r²SCAN run on Cu3AuZn4 (space group Im-3m) finished: ρ = 10.06 g/cm^3, cohesive energy of the solid = 2.73 eV per atom, N(EF) = 0.232 per eV per atom
r2SCAN+U run on zinc ferrite (ZnFe2O4) (space group R-3m) finished: ρ = 5.08 g/cm^3, decomposition energy ΔEd (compound minus competing phases) = 124 meV/atom [expt.: ZnFe2O4 (franklinite, spinel, Fd-3m): density = 5.3 g/cm³ (natural mineral, some Mn substitution, from specific gravity)]
r²SCAN run on CdAl2GeN4 (space group Pmn21) finished: ρ = 5.24 g/cm^3, decomposition energy ΔEd (compound minus competing phases) = 23 meV/atom, cohesive energy of the solid = 4.76 eV per atom
r²SCAN run on lithium fluoride (LiF) (space group P63/mmc) finished: ρ = 2.31 g/cm^3, decomposition energy ΔEd (compound minus competing phases) = 25 meV/atom, cohesive energy of the solid = 4.37 eV per atom [expt.: LiF (Fm-3m): cohesive energy = 203.8 kcal/mol; LiF (rock-salt, Fm-3m): density = 2.6 g/cm³]
r2SCAN+rVV10 run on In2Se2S (space group R3m) finished: ρ = 5.30 g/cm^3, decomposition energy ΔEd (compound minus competing phases) = 2 meV/atom, cohesive energy of the solid = 3.46 eV per atom
r²SCAN run on Be3Al2Si5C8 (space group P3m1), NM calculation finished: ρ = 3.04 g/cm^3, cohesive energy of the solid = 5.94 eV per atom
GGA-PBE run on Pt2Al (space group P-62m) finished: ρ = 14.98 g/cm^3, decomposition energy ΔEd (compound minus competing phases) = 126 meV/atom, cohesive energy of the solid = 5.56 eV per atom, N(EF) = 0.45 per eV per atom
r2SCAN+U+rVV10 run on Tl2FePdCl6 (space group I4/mmm) finished: ρ = 5.29 g/cm^3, decomposition energy ΔEd (compound minus competing phases) = 66 meV/atom